Calculated properties

Compound	Case	Functional	Remark	⁷³Ge quadrupolar coupling constant [MHz]	EFG asymmetry (V$_{xx}$ − V$_{yy}$)/V$_{zz}$
tetragonal GeO$_2$	Ru dopant on a Ge site (RuGe), charge +1, spin 3/2, about D2h symmetry, nucleus: Ge with 6 O at 1.87 to 1.95 Å, 3.48 Å from the atom with the most spin, mean of 4 alike	hybrid DFT (HSE06)	the sign means little, as η is near 1	19.8	0.91